DFT results

## MgGeN2 (space group I-42d), temperature: 300
DFT (r2SCAN) results
phonon thermal conductivity κph in the direction where it is highest, from the Boltzmann equation with r2SCAN at 300 K: 70.88 W/(m·K)
average lattice thermal conductivity κL at 300 K without isotope scattering (Boltzmann transport equation, r2SCAN): 75.29 W/(m·K)
four-phonon scattering rate of heat-carrying phonons normalized to their total rate at 300 K (Boltzmann equation, r2SCAN functional): 1.8 %
cutoff MFP giving half of the total lattice thermal conductivity at 300 K by the BTE with the r2SCAN meta-GGA: 188.3 nm
BTE-calculated LTC along the a axis at 300 K using r2SCAN: 65.55 W/(m·K)
BTE-calculated b-direction phonon thermal conductivity κph at 300 K in r2SCAN: 65.55 W/(m·K)

## Mo3SiC (space group Cmcm)
DFT (r2SCAN) results
enthalpy of formation: -0.2 eV/atom

## AlTi(BO3)2 (space group #13)
r²SCAN+U results
remark: the magnetic order is undecided
highest magnetic moment on any atom: 0.73 Bohr magnetons
saturation magnetic polarisation Js: 0.13 T
energy gain of the FM state over the most stable alternative spin configuration: 0.0 meV per magnetic atom

## Ca3Si2C2 (space group #63)
hybrid DFT (HSE06) results
volume: 20 A^3/atom

## KPrSnTe3 (space group #156)
r²SCAN+rVV10 results
shear modulus G: 18 GPa
E: 46 GPa

## BiVO4 (space group #14)
DFT (r2SCAN) results
shear modulus G: 40 GPa
E: 98 GPa

## Li3Mg2ZnAs3 (space group #44)
DFT (r2SCAN) results
volume: 19 A^3/atom

## MgAl3 (space group R-3m), (10-17) surface
DFT-PBEsol results
γ_surf: 0.8 J/m2

## RuAsSe (space group P21), (11-1) surface
r²SCAN+rVV10 results
remark: may be polar
γ_surf: 1.5 J/m2

## (001)-oriented CsRb3CaP surface (space group #129)
DFT (r2SCAN) results
γ_surf: 0.1 J/m2

## RbNbSe3 (space group #19)
r²SCAN+rVV10 results
B0: 29 GPa

## Dy4Mg2ZrGeO12 (space group P-1), gap: G0W0
the Bethe-Salpeter equation (on r²SCAN's bands, from G0W0's gap) results
remark: 4f levels left out
calculated lowest dipole-allowed excitonic transition energy (using the G_0W_0 gap): 6.02 eV

## (001)-oriented Sr2PdO3 surface (space group #71)
r²SCAN+rVV10 results
γ_surf: 0.9 J/m2

## (0001)-oriented Li6LaAs3 surface (space group #166)
DFT (r2SCAN) results
γ_surf: 0.6 J/m2

## SrPd3Ag2 (space group #191)
DFT (r2SCAN) results
enthalpy of formation: -0.4 eV/atom

## Tm5S7 (space group #12)
r²SCAN+rVV10 results
volume: 21 A^3/atom

## C14 SrMg2 (space group P63/mmc), (0001) surface
DFT (r2SCAN) results
γ_surf: 0.7 J/m2

## Si2CS2 (space group #119)
HSE06+D3 results
calculated smallest direct band-gap energy Eg,dir: 1.99 eV
ρ_calc: 2.80 g/cm3
decomposition energy (negative if stable): 96 meV/atom

## PtGeS (space group #29)
an optimally tuned hybrid (PBE-based) results
tuned amount of Fock exchange in the short range: 17.7 %
Wannier spread Ω of the orbital used for tuning: 4.82 Å²

## Cu3Hg2Ga3Ge4Te16 (space group #81), temperature: 300
DFT (r2SCAN) results
lattice thermal conductivity along the c axis at 300 K (BTE, r2SCAN): 1.64 W/(m·K)

## TaNb4C5 (space group I4/m)
DFT (r2SCAN) results
shear modulus G: 216 GPa
E: 529 GPa

## La3CuO6 (space group #10)
r²SCAN+U+rVV10 results
volume: 15 A^3/atom

## Y6C2O2N (space group #12)
DFT (r2SCAN) results
shear modulus G: 85 GPa
E: 206 GPa

## Na2AgBi (space group Cmcm), temperature: 600, bands: hse06, carriers: electrons, doping: 19
strained cells' stresses (r²SCAN+rVV10) results
longitudinal (P-wave) modulus fed into AMSET: 46 GPa

## (221)-oriented LaThGe2MoN7 surface (space group #35)
DFT (r2SCAN) results
remark: may be polar
γ_surf: 1.3 J/m2

## (10-12)-oriented Sc2WB6 surface (space group #166)
DFT (r2SCAN) results
work function: 4.2 eV

## Cu3Pd2PtO6 (space group #53)
DFT (r2SCAN) results
magnetic moment: 0.0 μB/atom

## Sc4TiO8 (space group #8)
DFT (r2SCAN) results
enthalpy of formation: -3.7 eV/atom

## CaSn3Te4 (space group #160)
r²SCAN+rVV10 results
magnetic moment: 0.0 μB/atom

## Zn5Be3Te8 (space group #81)
hybrid DFT (HSE06) results
enthalpy of formation: -0.6 eV/atom

## PrNdTe2 (space group #186)
r²SCAN+rVV10 results
remark: 4f moments left out
magnetic moment: 0.0 μB/atom

## YVO4 (space group I41/amd), temperature: 600
Boltzmann equation in r²SCAN+U results
isotropically averaged lattice contribution to the thermal conductivity at 600 K (DFT+U, r2SCAN functional): 4.60 W/(m·K)
lattice thermal conductivity along the least conductive direction at 600 K (BTE, r2SCAN+U): 4.09 W/(m·K)
ratio of maximum to minimum directional lattice thermal conductivity at 600 K from the Boltzmann transport equation with r2SCAN+U: 1.40
average frequency-normalised phonon broadening at 600 K from r2SCAN+U Boltzmann transport calculations: 4.08 %
coherence fraction κC/κL at 600 K (r2SCAN+U, BTE): 13.15 %